DFT results

| formula | symmetry | method | remark | mixing enthalpy with respect to Pmn21 InGaSb2 and Pmn21 AlGaSb2 [meV per atom] |
|---|---|---|---|---|
| AlInGa2Sb4 | Pm | HSE | doubtful: it includes the strain energy of another functional's geometry | 2.773 |